First-principles data

r2SCAN+rVV10 gives the reaction AlH3(NMe3) → AlH2(NMe3)* + H* (AlH3(NMe3) = trihydrido(trimethylamine)aluminium) at a full inhibitor layer of aniline (bound by aniline → C6H6N* + ½ H2; 5.4 per nm²), less one molecule per cell, on bare Cu(111) (1.48 nm² cell) (remark: other bonds change too) an Al–H distance between the reacting atoms in the transition state of 2.11 Å and a H–Cu distance between the reacting atoms in the transition state of 1.91 Å.